Simulation summary

TaWMo2S8 (P3m1), +1.5% biaxial strain in the (0001) plane / HISS / computed E_gap: 0.00 eV